{"formula": "Pd6SbTa", "sg": "P4/mmm", "xc": "optB88-vdW", "density of states within about 0.2 eV of the Fermi level [states/eV per atom]": 0.530}
{"formula": "Hf2S", "sg": "P63/mmc", "xc": "r2SCAN", "remark": "without LO-TO splitting", "highest zone-center phonon frequency [cm⁻¹]": 317}
{"formula": "Cd3S4SeZn2", "sg": "R3m", "case": "uniaxially strained by -1.5% along [11-20], zero transverse strain", "xc": "PBEsol", "lowest optical phonon at the zone centre (negative if imaginary) [cm⁻¹]": 25.19}
{"formula": "Hg3Zn5S5Se3", "sg": "P3m1", "case": "-1.2% biaxial strain in the (0001) plane", "xc": "PBEsol", "lowest optical phonon at the zone centre (negative if imaginary) [cm⁻¹]": 12.10}